Cu3Al3Ge8Se14 (C2, #5) / r²SCAN / volume 24 Å³/atom
potassium zinc orthophosphate (P63, #173) / r²SCAN / calculated least direct gap 4.80 eV